Calculated properties

[rev-vdW-DF2] MgGeO2 (P4mm), at 3 gigapascals: CBM effective mass = 0.79 m0
[r2SCAN] RbH8InN4 (P4/n), +1.5% (001) biaxial strain: CBM effective mass = 0.43 m0